Calculated properties

| Crystal | System | Method | Remark | Result |
|---|---|---|---|---|
| low-density a-InGaZnO4 model with ρ = 4.75 g·cm⁻³ | Ga atom (bonded to 4 O; 3.43 Å from the defect) at interstitial H (charge -1; as a hydroxyl; nearest metals Ga at 2.5 Å, Zn at 2.7 Å, In at 2.8 Å, In at 3.1 Å and In at 3.1 Å) | r2SCAN | not checked against measurements; a learned potential made the glass; metals trap two of the electrons, and in HSE06 such forms are almost never as stable as charge +1; includes a lasting rearrangement of the glass; without the cell's charged background, about 0.2 eV higher per unit of positive charge; with the core hole its sign may differ | initial-state Ga 1s binding-energy shift (relative to its element's mean in the defect-free film) 0.40 eV; initial-state Ga 1s binding-energy shift (relative to the same atom without the defect) 0.56 eV |
| (101)-oriented α-cristobalite SiO2 with a single-silanol surface concentration of 4.9 × 10¹⁴ cm⁻² | Ga atom (in C2H6GaO; bonded to O and C, and to 2 O of the surface) of the adsorbed product of the step O-GaEt2* + H2O → O-GaEt(OH)* + C2H6 (earlier: GaEt3 binds at O-H and loses Et as C2H6), surface coverage 0.61 nm⁻² | r2SCAN+rVV10 | the product may have lower forms | bond length Ga-O 1.82 Å; bond length Ga-C 1.95 Å; shortest bond length Ga-O (to the surface) 1.81 Å; longest bond length Ga-O (to the surface) 2.16 Å; height above the adsorbate-free surface's top heavy atom 1.0 Å |
| dissociation of adsorbed CHCHCCH into adsorbed CHCCHC and H on Ru(10-15) | - | optB88-vdW//rev-vdW-DF2 | not checked against measurements | reaction energy (each species adsorbed separately) -0.17 eV |